Simulation summary

According to BEEF-vdW on rescaled rev-vdW-DF2 geometries, atomic C on the Mo(110) surface (1.8 C atoms/nm², most stable site) (remark: the same calculation in rev-vdW-DF2 missed its lab check on pure metals) has an adsorption energy of carbon with respect to gaseous CH4 less 2 H2 (negative values are exothermic) of 1.14 eV.
According to RPBE-D3//r2SCAN+rVV10, AlCl3 adsorbed on AlN(0001), with NH2 on three in four of the top Al atoms and NH3 on the rest (coverage 1.00 per nm², intact) (remark: not checked against measurements; the slab has an unscreened polarization field) has an adsorption energy referenced to half a gas-phase Al2Cl6 molecule of -1.62 eV.